We ran PET-OMAD-S (machine-learned potential) on SnSi<sub>4</sub>O<sub>9</sub> [C2] (at 4.5 GPa) and found that its cell volume per atom is 10.8 Å³/atom.